Calculated properties

Al(NMe2)3 adsorbed on fluorinated α-Al2O3(0001), with 15.3 bridging F per nm², associative (non-dissociative) adsorption at 0.73 nm⁻²
functional: HSE06-D3//r2SCAN+rVV10
remark: not checked against measurements; counts from the monomer, though the vapour can be largely dimers
adsorption energy (negative if bound): -0.76 eV

HCl adsorbed on the α-cristobalite SiO2 (101) surface (4.9 single silanols nm⁻²), associative (non-dissociative) adsorption at 0.61 nm⁻²
functional: RPA@PBEsol//r2SCAN+rVV10
remark: not checked against measurements
adsorption energy (negative if bound): -0.26 eV

O2 adsorbed on amorphous HfO2 with 6.7 OH per nm², coverage 0.84 per nm², intact
functional: r2SCAN+rVV10
remark: not checked against measurements; one small patch, and a learned potential made the glass
adsorption energy (negative if bound): -0.28 eV

C2H6 adsorbate on Ru(10-15)
functional: r2SCAN+rVV10//rev-vdW-DF2
remark: the same calculation in rev-vdW-DF2 missed its lab check
adsorption energy (negative if bound): -0.65 eV
formation energy (against CH4(g) and H2(g)): 0.15 eV